hexagonal CaAgAs(10-10) covered by cubic TaN(100)
functional: r2SCAN+rVV10
remark: this method failed a lab check: work of separation
W<sub>sep</sub>: 1.51 J m⁻²